PBEsol predicts that interstitial N at the asymmetric 52.2° grain boundary (3 -4 0)/(2 -11 10) (Σ75) in fcc Cu (site ranked 12 of 90 from the most stable by a learned potential, 1.04 solute atoms per nm²) (remark: not checked against measurements) has a segregation energy from its most stable site in bulk Cu (negative if bound) of -0.63 eV.